Simulation summary

crystal; space group; system; theory; result
IrAlSi; Aea2; temperature: 300, carriers: holes, doping: 19; r2SCAN meta-GGA; "polar phonon's effective energy 42 meV; longitudinal modulus, as AMSET was given it 343 GPa"
NaYSnTe3; C2/m; temperature: 600, bands: hse06, carriers: holes, doping: 19; phonons at Γ and the response to a field (r2SCAN+rVV10); polar phonon's effective energy 13 meV
Bi4Pb5Sn2Te13; P-1, triclinic; temperature: 600, bands: hse06, carriers: electrons, doping: 19; phonons at Γ and the response to a field (r2SCAN); polar phonon's effective energy 13 meV
BeP2Sn; I-42d, tetragonal; temperature: 300, carriers: electrons, doping: 19; r2SCAN meta-GGA; "polar phonon's effective energy 39 meV; longitudinal modulus, as AMSET was given it 153 GPa"